Simulation summary

formula & space group & system & theory & result & observed \\
\hline
Hg$_{8}$MgS$_{12}$Zn$_{3}$ & Fmm2 & - & r2SCAN & V/N 24 A^3/atom & - \\
Ta7B4C6 & C2/m & no spin & r2SCAN & crystallographic density D$_{x}$ 13.14 g/cc; E$_{coh}$ per atom 8.00 eV atom⁻¹; Fermi-level density of states 0.275 per eV per atom & - \\
BiO$_{6}$Rh$_{3}$ & C2/m & - & r2SCAN & crystallographic density D$_{x}$ 7.74 g/cc; energy relative to competing phases 92 meV/atom; E$_{coh}$ per atom 4.48 eV atom⁻¹ & - \\
Cd$_{7}$Te$_{10}$Tl$_{2}$ & C2 & (201) surface plane & r2SCAN+rVV10 & surface energy σ 0.4 J/m² & - \\
F$_{35}$Li$_{6}$Nb$_{5}$OW & P1 & - & G0W0@r2SCAN & computed G₀W₀ quasiparticle band gap 8.17 eV & - \\
NbO2Br & Pnma & - & r2SCAN+D4 & formation enthalpy -2.4 eV atom⁻¹ & - \\
CuO$_{3}$V & Pnma & - & r2SCAN & formation enthalpy -1.9 eV atom⁻¹ & - \\
RaSi5PN9 & Cc & - & HSE06 & computed band gap with SOC 5.35 eV & - \\
Gd$_{2}$O$_{10}$Rb$_{5}$Sc$_{3}$ & Cmcm & - & r2SCAN+rVV10 & highest magnetic moment on any atom 6.85 μB; magnetisation μ$_{0M}$ 0.00 T; min(E$_{non}$-FM) − E$_{FM}$ -1 meV per magnetic atom & - \\
zinc silicon nitride & P4$_{1}$2$_{1}$2 & - & DD-r2SCANH with spin-orbit coupling & difference between the lowest direct and fundamental band gaps (E$_{dir}$ − E$_{g}$) in DD-r2SCANH 0.00 eV & - \\
CHfTeZr$_{2}$ & Cmcm & (010) surface plane & RPBE & RPBE ΔE$_{ads}$(*O) -2.70 eV & - \\
Bi$_{2}$Sr$_{5}$Te$_{2}$ & R3 & - & HSE06 & computed band gap 1.8 eV & - \\
AlBa$_{2}$InO$_{5}$ & P4/ncc & - & HSE06 & computed band gap 2.9 eV & - \\
Sr2Pd6Si & P-3m1 & - & r2SCAN & formation enthalpy -0.6 eV atom⁻¹ & - \\
MnP-type palladium monosilicide & Pnma & - & r2SCAN+rVV10 & crystallographic density D$_{x}$ 7.63 g/cc; energy relative to competing phases 2 meV/atom; E$_{coh}$ per atom 5.15 eV atom⁻¹; Fermi-level density of states 0.25 per eV per atom & density = 7.693 g/cm³ (MnP type, X-ray density) \\
Al$_{2}$OsRu$_{2}$Ti & P4/mmm & - & r2SCAN & modulus of elasticity in shear 117 GPa; modulus of elasticity 301 GPa & - \\
nickel(II) chromite & Imma & - & r2SCAN+U & modulus of elasticity in shear 65 GPa; modulus of elasticity 175 GPa & - \\
SeZr & I4$_{1}$md & (105) surface plane & r2SCAN+rVV10 & surface energy σ 1.8 J/m² & - \\
Bi2O3 & C2/m & - & r2SCAN+D4 & formation enthalpy -1.3 eV atom⁻¹ & Bi2O3 (P21/c): formation enthalpy = -138 kcal/mol (298 K) \\
GeN$_{3}$NaSi & P2$_{1}$ & - & r2SCAN+rVV10 & modulus of elasticity in shear 103 GPa; modulus of elasticity 260 GPa & - \\
NiPd4Pt8Al & Amm2 & (115) surface & r2SCAN & surface energy σ 1.8 J/m² & - \\
magnesium aluminium oxide & Imma & - & r2SCAN & formation enthalpy -3.2 eV atom⁻¹ & MgAl2O4 (spinel, Fd-3m): formation enthalpy = -2299.1 kJ/mol (298.15 K, about 15% inversion) \\
GaHf$_{2}$NY & Cmcm & - & r2SCAN & crystallographic density D$_{x}$ 9.89 g/cc; E$_{coh}$ per atom 5.91 eV atom⁻¹; Fermi-level density of states 0.552 per eV per atom & - \\
HgV$_{2}$W$_{3}$ & P4/nmm & - & r2SCAN & modulus of elasticity in shear 66 GPa; modulus of elasticity 176 GPa & - \\